hexagonal Au7Cu2 (P-62m, hexagonal), neutral point defect B_i, in the gold-rich limit, using a cell of 27 atoms | PET-OMat-S (machine-learned potential) | defect formation energy: 1.28 eV
θ-TaN, point defect Re_Ta, site fraction 1/18 | r2SCAN+rVV10 | substitution energy: 3.79 eV
BaLaNiBiO6 (Cm), neutral Bi-on-La antisite, 40-atom cell, from the pure elements | r2SCAN | defect formation energy: 6.38 eV
monoclinic CsRb3Ag2PAs (Pm, monoclinic) | MACE-MPA-0 (machine-learned potential) | shear modulus (Hill average): 8.12 GPa | Young's modulus (Hill average): 21.27 GPa | highest zone-centre vibration of the computed cell: 276.1 cm⁻¹ | energy of mixing from Cs4Ag2PAs and Rb4Ag2PAs in the Amm2 structure: 4.384 meV/atom | Poisson's ratio (Hill average): 0.310 | longitudinal speed of sound in a polycrystal: 2.602 km/s
monoclinic GeSi13C2 (Cm, monoclinic), neutral point defect O_i, 32-site supercell | GFN1-xTB (tight binding) | density of states within about 0.4 eV of the Fermi level: 0.151 states/eV per atom
Ti2WIn (P4/mmm) | HSE12 | density of states within about 0.4 eV of the Fermi level: 0.392 states/eV per atom
tetragonal Ni2InSnBi2 (P4_2/mcm, tetragonal) | PET-OMat-S (machine-learned potential) | elastic constant C44: 8.77 GPa | highest zone-centre vibration of the computed cell: 152.4 cm⁻¹ | energy of mixing from Ni2InSn3 and Ni2InBi3 in the P42/mcm structure: 30.46 meV/atom | Poisson's ratio (Hill average): 0.387 | longitudinal speed of sound in a polycrystal: 3.180 km/s | transverse speed of sound in a polycrystal: 1.363 km/s
rhombohedral CdZn5S6 (R3, rhombohedral), point defect Br_S (site 4 of 4), site fraction 1/12 | HSE06 | computed widest gap near the Fermi level: 2.669 eV | computed gap between filled and empty levels: 0.000 eV